[r2SCAN meta-GGA] amorphous InGaZnO4 cooled from the melt at 3 K/ps, Zn atom (with a share of the trapped electrons; neighbours O at 1.97, 2.04 and 2.16 Å; nearest metal Ga at 2.49 Å; 1.88 Å from the defect) at an O vacancy (charge 0; the missing O was bonded to 1 In, 1 Ga and 2 Zn; nearest metals Ga at 1.6 Å, Zn at 1.9 Å, Zn at 2.5 Å, In at 2.5 Å and Ga at 3.5 Å) (remark: not checked against measurements; a learned potential made the glass; with the core hole its sign may differ): initial-state ΔBE(Zn 1s) vs. the Zn mean in the defect-free film = 0.27 eV, defect-induced initial-state shift in the Zn 1s binding energy of the same atom = 0.29 eV
[r2SCAN meta-GGA] amorphous In-Zn oxide (In:Zn = 1:1), Zn atom (bonded to 4 O; 3.01 Å from the defect) at interstitial H (charge +1; as a hydroxyl; nearest metals Zn at 2.5 Å, Zn at 2.6 Å, Zn at 2.6 Å, Zn at 2.7 Å and Zn at 2.7 Å) (remark: not checked against measurements; a learned potential made the glass; the structure isn't a minimum in HSE06; includes a lasting rearrangement of the glass; without the cell's charged background, about 0.2 eV higher per unit of positive charge; with the core hole its sign may differ): initial-state ΔBE(Zn 1s) vs. the Zn mean in the defect-free film = -0.09 eV, defect-induced initial-state shift in the Zn 1s binding energy of the same atom = 0.30 eV
[r2SCAN meta-GGA] amorphous mixed oxide of indium, gallium and zinc in the atomic proportions 5:1:6, Zn atom (bonded to 3 O and 1 H; to 4 O without the defect; 1.86 Å from the defect) at an O vacancy holding one H (charge +1; as H on metal; the missing O was bonded to 1 In, 1 Ga and 1 Zn; nearest metals Ga at 1.8 Å, Zn at 2.0 Å, In at 2.5 Å, Zn at 3.3 Å and In at 3.8 Å) (remark: not checked against measurements; a learned potential made the glass; without the cell's charged background, about 0.2 eV higher per unit of positive charge; with the core hole its sign may differ): initial-state ΔBE(Zn 1s) vs. the Zn mean in the defect-free film = 0.44 eV, defect-induced initial-state shift in the Zn 1s binding energy of the same atom = 0.76 eV
[r2SCAN meta-GGA] amorphous In-Ga-Zn oxide (In:Ga:Zn = 4:1:1), Zn atom (neighbours O at 1.89, 2.06, 2.10, 2.16 and 2.18 Å; nearest metal In at 2.96 Å), defect-free, quenched sample 3 (remark: not checked against measurements; a learned potential made the glass): initial-state ΔBE(Zn 1s) vs. the Zn mean in the defect-free film = -0.21 eV